- Nb5Fe (P4/mmm): HSEsol volume 17 Å³/atom
- orthorhombic Al4InP3As2 (Imm2, #44), -1.2% biaxial strain in the (001) plane: r²SCAN volume 22 Å³/atom
- monoclinic SnPtS2Se2 (Pm, #6), at 6 GPa: rVV10 volume 20 Å³/atom
- rhombohedral BaCsN3O6 (R3, #146): PBEsol+D3(BJ) volume 18 Å³/atom
- tetragonal Fr2AsCl5 (I4mm, #107): GGA-PBEsol volume 35 Å³/atom
- hexagonal NbTa4N5 (P-6m2, #187): LDA volume 11 Å³/atom
- orthorhombic Pt5Fe (Cmmm, #65): r2SCAN+rVV10 volume 15 Å³/atom
- rhombohedral Bi4Ga4CdS (R3m, #160): MACE-MPA-0 (machine-learned potential) volume 31 Å³/atom